We ran DFT-PBEsol on HfO2 (space group Pca21) and found that its enthalpy of formation is -3.7 eV per atom. Measurements on HfO2 (monoclinic, P21/c) find a formation enthalpy of -1113 kJ/mol (298 K). When Ga5Al3N8 (space group P3m1) is calculated with DFT-PBE, the enthalpy of formation is -0.8 eV per atom.